C6H3Cl3O (P21/c) by r2SCAN+rVV10 -> energy of formation -0.2 eV per atom
rubidium lead niobium oxide RbPbNbO4 (P21/m) by r²SCAN -> energy of formation -2.2 eV per atom
Pb2HgO2BrCl (Cm) by r²SCAN -> energy of formation -1.1 eV per atom
barium copper scandium oxide Ba4Cu2Sc2O9 (Fmmm) by r2SCAN+U -> energy of formation -2.8 eV per atom
Cs3Ag2UBr9 (P-3m1) by r2SCAN+U -> energy of formation -1.5 eV per atom
RbNaPH (P3m1) by r2SCAN+rVV10 -> energy of formation -0.4 eV per atom
Ta6RhIr5 (Immm) by r²SCAN -> energy of formation -0.6 eV per atom
Au3Sn2Ge2 (C2/m) by r²SCAN -> energy of formation 0.0 eV per atom
CaAg2Sn intermetallic (Pmmn) by r²SCAN -> energy of formation -0.3 eV per atom
hafnium tantalum iron boride Hf2TaFe5B2 (P4/mbm) by r²SCAN -> energy of formation -0.3 eV per atom
CuFeIBr3 (P1) by r2SCAN+U+rVV10 -> energy of formation -0.5 eV per atom
Sc4NiRh2 intermetallic (R-3m) by r²SCAN -> energy of formation -0.7 eV per atom
Ta2Nb4Si3C3 (C2/c) by r²SCAN -> energy of formation -0.6 eV per atom
Co(NO3)2·2H2O (P21/c) by r2SCAN+U+rVV10 -> energy of formation -0.8 eV per atom [observed: Co(NO3)2(H2O)2 (phase not stated): formation enthalpy = -244.2 kcal/mol (298 K)]
potassium palladium fluoride KPdF6 (R-3m) by r²SCAN -> energy of formation -1.8 eV per atom
strontium iridium silicide SrIrSi (Cmce) by r²SCAN -> energy of formation -0.9 eV per atom
Y3TaRu4 (P4/mmm) by r²SCAN -> energy of formation -0.4 eV per atom
cesium manganese fluoride Cs4Mn3F10 (I4/mmm) by r2SCAN+U -> energy of formation -3.0 eV per atom
Ba2Zn2Bi3 intermetallic (Cmcm) by r2SCAN+rVV10 -> energy of formation -0.6 eV per atom
C8H12FeN2O4S (Pmc21) by r2SCAN+rVV10 -> energy of formation -0.4 eV per atom
BaRuIn4 intermetallic (Pmma) by r²SCAN -> energy of formation -0.4 eV per atom
BePo (P63mc) by r2SCAN+rVV10 -> energy of formation -0.1 eV per atom
barium platinum bismuth antimonide BaPtBiSb (Cmcm) by r2SCAN+rVV10 -> energy of formation -0.8 eV per atom
CaMgIr4 intermetallic (F-43m) by r²SCAN -> energy of formation -0.4 eV per atom
MgHfIrZn intermetallic (F-43m) by r²SCAN -> energy of formation -0.5 eV per atom
Ba3SrAu intermetallic (Pm-3m) by r²SCAN -> energy of formation -0.3 eV per atom
Sc3HfIr4 intermetallic (I4/mmm) by r²SCAN -> energy of formation -1.1 eV per atom
sodium neptunium fluoride NaNp2F8 (P-1) by r²SCAN -> energy of formation -3.9 eV per atom
LaZnAlGe2 (P3m1) by r²SCAN -> energy of formation -0.6 eV per atom
ordered KNaPS3 (C2/m) by r2SCAN+rVV10 -> energy of formation -1.1 eV per atom
Pa(SO4)3 (P63/m) by r²SCAN -> energy of formation -1.8 eV per atom
Bi2SeS2 (Immm) by r2SCAN+rVV10 -> energy of formation -0.4 eV per atom